optB86b-vdW on r²SCAN geometries run on Nb (Im-3m), Al on Nb's site (remark: not checked against measurements) finished: dissolution energy of Al, referenced to bulk Al = -0.66 eV
r²SCAN+rVV10 run on amorphous phosphosilicate with a 1:8 phosphorus-to-silicon atom ratio (represented by Si₃₂P₄O₇₄), one Cl2 molecule, lowest-energy site in one cell, centered 2.89 Å from the nearest atom of the pristine glass, shortest contact Cl–O 3.06 Å (remark: not checked against measurements; the glass is a bond-switching model) finished: solution energy E_sol (gas-phase reference, negative = bound) = -0.42 eV, E_sol(with ZPE) − E_sol(without ZPE) = 0.02 eV
r²SCAN on r²SCAN+rVV10 geometries run on hydrogen-containing amorphous carbon (36 at.% H, cell formula C₉₆H₅₄), one NO molecule, lowest-energy site in one cell, centered 2.64 Å from the nearest atom of the pristine glass, shortest contact N–H 2.37 Å (remark: not checked against measurements; the glass is a bond-switching model; the search can miss sites where the gas takes an electron or reacts) finished: solution energy E_sol (gas-phase reference, negative = bound) = -0.13 eV
PBEsol on rescaled r²SCAN geometries run on Ru-Al compound RuAl (Pm3̄m, cubic), He bound to the Al vacancy, He next to 7 Al and 7 Ru, one Ru atom moved from its own site to a site of Al, including the vacancy's formation, He taken from He gas, removed Al referred to the pure element (remark: not checked against measurements) finished: heat of solution without zero-point correction = 5.35 eV, ZPE-corrected solution energy (ZPE from r2SCAN) = 5.43 eV